## In-Ga-Zn oxide (amorphous, 1:1:2 metal atomic ratio), O atom (bonded to 1 Ga and 2 Zn; 3.11 Å from the defect) at an O vacancy (charge 0; the missing O was bonded to 1 In, 1 Ga and 2 Zn; nearest metals Zn at 1.8 Å, Ga at 2.1 Å, In at 2.5 Å, Zn at 2.6 Å and Zn at 2.9 Å)
HSE06 on r²SCAN geometries results
remark: such values missed their lab check; a learned potential made the glass
¹⁷O quadrupolar coupling constant C_Q: 4.61 MHz

## the gas-phase oxidative addition Rh(CH2CHCH2)(CO) + NH3 → RhH(CH2CHCH2)(NH2)(CO)
transition-state theory with Eckart tunneling on PBE0-D3(BJ)//ωB97X-D3(BJ) results
remark: the same calculation in ωB97M-V missed its lab check on rates; may be far slower at low pressure; the pair may be trapped as a complex
common logarithm of the high-pressure limiting rate coefficient in cm³ molecule⁻¹ s⁻¹ at 100 °C: -17.7
common logarithm of the high-pressure limiting rate coefficient in cm³ molecule⁻¹ s⁻¹ at 200 °C: -16.9
common logarithm of the high-pressure limiting rate coefficient in cm³ molecule⁻¹ s⁻¹ at 300 °C: -16.3
common logarithm of the high-pressure limiting rate coefficient in cm³ molecule⁻¹ s⁻¹ at 400 °C: -15.9